near-interface V_Ge in a SiO2/Si0.75Ge0.25(110) stack (Si0.75Ge0.25 strained to the Si lattice), 6.8 angstroms inside the Si0.75Ge0.25 from interface 1, at a site with 1 Ge and 3 Si bonds; TASK (remark: one site in one model; a nearby site is lower; a lower state of another sort isn't counted; not converged with the cell's size; the same calculation in HSE06 missed its lab check); spacing of the (q/q−1) and (q+1/q) charge transition levels, U_eff = ε(q/q−1) − ε(q+1/q), at q = 0 0.79 eV
Hf replacing Al near the interface of an amorphous HfO2 layer on amorphous Al2O3, 1.1 Å from interface 1 in a-Al2O3, coordinated by 5 O; TASK (remark: one site in one model; not converged with the cell's size; the same calculation in HSE06 missed its lab check); spacing of the (q/q−1) and (q+1/q) charge transition levels, U_eff = ε(q/q−1) − ε(q+1/q), at q = 0 -1.10 eV
O_C near the interface of SiO2 with the polar (0001) and (000-1) faces of 4H-SiC, site bound to 4 Si in 4H-SiC, 0.5 Å from interface 1, where its (0001) silicon face meets SiO2; HISS (remark: one site in one model; its depth differs with its charge; the same calculation in HSE06 missed its lab check); spacing of the (q/q−1) and (q+1/q) charge transition levels, U_eff = ε(q/q−1) − ε(q+1/q), at q = +1 0.65 eV
Ga vacancy point defect near the junction of GaN(0001) and Al0.25Ga0.75N lattice-coherent with it in the plane, interface 1: Ga-polar GaN(0001) against Al0.25Ga0.75N, site 1.0 Å into GaN with 4 N neighbours; TASK (remark: one site in one model; a broken-symmetry spin state; the same calculation in HSE06 missed its lab check); spacing of the (q/q−1) and (q+1/q) charge transition levels, U_eff = ε(q/q−1) − ε(q+1/q), at q = 0 0.84 eV
interstitial H near Si3N4 on polar GaN faces, interface 2: Si3N4 on the (000-1) N-terminated face of GaN, site 2.5 Å into the GaN, bonded to 1 N at q = +1, to 2 Ga at q = -1; r²SCAN (remark: one site in one model; the H stays a proton, with its electrons on the stack's own atoms; the same calculation in HSE06 missed its lab check); spacing of the (q/q−1) and (q+1/q) charge transition levels, U_eff = ε(q/q−1) − ε(q+1/q), at q = 0 -0.59 eV
interstitial H atom close to the interface of HfO2/SiO2 with Si0.75Ge0.25(001) pseudomorphically strained to Si, 0.0 Å into the Si0.75Ge0.25 from interface 1, the upper (001) face of Si0.75Ge0.25 against SiO2, bonded to 1 Ge + 1 Si at charge +1, bonded to 1 Si at charge -1; HSE06 (remark: one site in one model; this method missed its lab check); spacing of the (q/q−1) and (q+1/q) charge transition levels, U_eff = ε(q/q−1) − ε(q+1/q), at q = 0 0.20 eV
Pt on Si's site near the interface of pseudomorphic Si0.75Ge0.25 on Si(001), 1.9 Å into the Si from interface 1, at a site bonded to 4 Si; r²SCAN (remark: one site in one model); spacing of the (q/q−1) and (q+1/q) charge transition levels, U_eff = ε(q/q−1) − ε(q+1/q), at q = +1 0.18 eV; spacing of the (q/q−1) and (q+1/q) charge transition levels, U_eff = ε(q/q−1) − ε(q+1/q), at q = 0 0.48 eV; spacing of the (q/q−1) and (q+1/q) charge transition levels, U_eff = ε(q/q−1) − ε(q+1/q), at q = -1 0.29 eV
interstitial O near SiO2 on polar GaN faces, 0.2 Å into the GaN from interface 1, the Ga face, (0001), of GaN against SiO2, bonded to 4 Ga at charge +2, bonded to 3 Ga at charge -2; HISS (remark: one site in one model; includes a wider rearrangement of the stack; the defect moves or rebonds away from this site; not converged with the cell's size; its depth differs with its charge; the same calculation in HSE06 missed its lab check); spacing of the (q/q−1) and (q+1/q) charge transition levels, U_eff = ε(q/q−1) − ε(q+1/q), at q = 0 1.01 eV
As vacancy close to the interface between Al2O3 and the As-terminated GaAs(001) surface, 9.4 Å into the GaAs from interface 1, the upper As-terminated (001) face of GaAs against Al2O3, at a site bonded to 4 Ga; TASK (remark: one site in one model; the defect moves or rebonds away from this site; not converged with the cell's size; the same calculation in HSE06 missed its lab check); spacing of the (q/q−1) and (q+1/q) charge transition levels, U_eff = ε(q/q−1) − ε(q+1/q), at q = -1 1.15 eV; spacing of the (q/q−1) and (q+1/q) charge transition levels, U_eff = ε(q/q−1) − ε(q+1/q), at q = -2 -0.92 eV
O-vacancy defect near the interface between HfO2 and GaAs(110), 0.8 Å into the amorphous HfO2 from interface 1, the upper (110) face of GaAs against HfO2, at a site bonded to 1 Ga + 2 Hf; HSE06 (remark: one site in one model; a lower structure may be missing; this method missed its lab check); spacing of the (q/q−1) and (q+1/q) charge transition levels, U_eff = ε(q/q−1) − ε(q+1/q), at q = +1 -0.11 eV
vacant O site near the boundary between non-crystalline La2O3 and non-crystalline HfO2, 5.2 Å from interface 2 in a-HfO2, coordinated by 3 Hf; r²SCAN (remark: one site in one model; includes a wider rearrangement of the stack; not converged with the cell's size; a lower structure may be missing; the same calculation in HSE06 missed its lab check); spacing of the (q/q−1) and (q+1/q) charge transition levels, U_eff = ε(q/q−1) − ε(q+1/q), at q = +1 -0.35 eV
O_i in a-Ga-Zn-O (Ga:Zn = 1:1), site adopting a peroxide structure at charge 0, where one O sits 1.98 Å from Ga and 2.15 Å from Zn, and the other 1.92 Å from Ga and 1.98 and 2.15 Å from two Zn; r²SCAN (remark: a learned potential made the glass; not checked against measurements, and a related check on crystals missed; a single hole may be bound too weakly; one site in one model); effective correlation energy U_eff -0.21 eV